Within SCAN, SrCa4MgO6 (C2/m) (remark: doubtful: it includes the strain energy of another functional's geometry) is found to have an energy of mixing ΔE_mix (reference states: SrCa5O6 and SrMg5O6, both in space group C2/m) of 40.08 meV atom⁻¹.